Computed values

Crystal; Case; Method; Remark; Result
an adlayer of CH on Ni(111); 0.85 nm² cell; RPBE//rev-vdW-DF2; not checked against measurements; "adlayer formation energy per adsorbate at 14.2/nm², with gaseous CH4 and H2 as reference states 1.99 eV; adlayer formation energy per adsorbate at 15.3/nm², with gaseous CH4 and H2 as reference states 2.08 eV; adlayer formation energy per adsorbate at 16.5/nm², with gaseous CH4 and H2 as reference states 2.19 eV; adlayer formation energy per adsorbate at 18.9/nm², with gaseous CH4 and H2 as reference states 2.39 eV"
adlayer of TaCp on Al-terminated Al3Ta(110); slab area 1.4 × 10⁻¹⁴ cm² per cell; r2SCAN+rVV10//rev-vdW-DF2; "not checked against measurements; lies above a mixture of thinner and denser layers in rev-vdW-DF2; may be too high, as it was run without spin"; "mean formation energy per adsorbate at 2.2 per nm², against Ta(s), CH4(g) and H2(g) 5.36 eV; mean formation energy per adsorbate at 3.6 per nm², against Ta(s), CH4(g) and H2(g) 5.58 eV"
atomic B adlayer on Mo(110); slab area 1.12 × 10⁻¹⁴ cm² per cell; RPBE//rev-vdW-DF2; lies above a mixture of thinner and denser layers in rev-vdW-DF2; "adlayer formation energy per adsorbate at 2.7/nm², with gaseous BH3 and H2 as reference states -1.08 eV; adlayer formation energy per adsorbate at 8.0/nm², with gaseous BH3 and H2 as reference states -1.19 eV; adlayer formation energy per adsorbate at 14.3/nm², with gaseous BH3 and H2 as reference states -1.17 eV; adlayer formation energy per adsorbate at 16.9/nm², with gaseous BH3 and H2 as reference states -1.15 eV"
layer of F adatoms on the Si-terminated C49-TiSi2(021) surface (a < c < b setting); slab area 1.36 × 10⁻¹⁴ cm² per cell; r2SCAN+rVV10//rev-vdW-DF2; "not checked against measurements; the surface itself rearranges; may be far too high, as forms that rebuild the surface were set aside"; "adlayer formation energy per adsorbate at 13.3/nm², with gas-phase F2 as the reference state -4.21 eV; adlayer formation energy per adsorbate at 18.4/nm², with gas-phase F2 as the reference state -4.16 eV"
an adlayer of atomic Cl on Si-terminated ZrSi2(021) (axes c < a < b); 0.92 nm² cell; r2SCAN+rVV10//rev-vdW-DF2; "not checked against measurements; the surface itself rearranges; may be far too high, as forms that rebuild the surface were set aside"; "adlayer formation energy per adsorbate at 9.8/nm², with gas-phase Cl2 as the reference state -2.19 eV; adlayer formation energy per adsorbate at 10.9/nm², with gas-phase Cl2 as the reference state -2.11 eV"
atomic Al adlayer on Ir(100); slab area 1.19 × 10⁻¹⁴ cm² per cell; rev-vdW-DF2; not checked against measurements; "average formation energy per adsorbate at a coverage of 11.8 nm⁻², relative to bulk Al -1.52 eV; average formation energy per adsorbate at a coverage of 13.4 nm⁻², relative to bulk Al -1.38 eV"
Cp-covered Al/Rh-terminated RhAl(110); slab area 1.01 × 10⁻¹⁴ cm² per cell; r2SCAN+rVV10//rev-vdW-DF2; not checked against measurements; "adlayer formation energy per adsorbate at 1.0/nm², with gaseous CH4 and H2 as reference states 5.49 eV; adlayer formation energy per adsorbate at 2.0/nm², with gaseous CH4 and H2 as reference states 5.45 eV; adlayer formation energy per adsorbate at 3.0/nm², with gaseous CH4 and H2 as reference states 5.61 eV; adlayer formation energy per adsorbate at 4.0/nm², with gaseous CH4 and H2 as reference states 5.80 eV"
layer of H adatoms on the (110) surface of CoSi2 with mixed Co-Si termination; slab area 1.21 × 10⁻¹⁴ cm² per cell; r2SCAN+rVV10//rev-vdW-DF2; "not checked against measurements; lies above a mixture of thinner and denser layers in rev-vdW-DF2"; adlayer formation energy per adsorbate at 2.5/nm², with gas-phase H2 as the reference state -0.39 eV
Cp/Rh(111); slab area 1.57 × 10⁻¹⁴ cm² per cell; r2SCAN+rVV10//rev-vdW-DF2; "not checked against measurements; the slab's lower magnetic state isn't used"; "adlayer formation energy per adsorbate at 0.6/nm², with gaseous CH4 and H2 as reference states 3.98 eV; adlayer formation energy per adsorbate at 1.3/nm², with gaseous CH4 and H2 as reference states 4.05 eV; adlayer formation energy per adsorbate at 1.9/nm², with gaseous CH4 and H2 as reference states 4.10 eV; adlayer formation energy per adsorbate at 2.5/nm², with gaseous CH4 and H2 as reference states 4.16 eV; adlayer formation energy per adsorbate at 3.2/nm², with gaseous CH4 and H2 as reference states 4.61 eV"
CHC overlayer on the Si-terminated (011) face of IrSi (b < a < c axis setting); slab area 1.57 × 10⁻¹⁴ cm² per cell; optB88-vdW//rev-vdW-DF2; "not checked against measurements; lies above a mixture of thinner and denser layers in rev-vdW-DF2"; adlayer formation energy per adsorbate at 8.9/nm², with gaseous CH4 and H2 as reference states 3.69 eV
C2H5 adsorbed on Al-terminated θ-CuAl2(001); slab area 1.46 × 10⁻¹⁴ cm² per cell; optB88-vdW//rev-vdW-DF2; "not checked against measurements; the surface itself rearranges"; adlayer formation energy per adsorbate at 10.3/nm², with gaseous CH4 and H2 as reference states 1.75 eV
pentane-2,4-dionate on the Ru(0001) surface; 1.02 nm² cell, acac: acetylacetonate; rev-vdW-DF2; "not checked against measurements; a forced packing, past saturation"; average formation energy ΔE_form per adsorbed species at 5.9 adsorbates/nm², with gaseous CH4, H2O and H2 as references 5.41 eV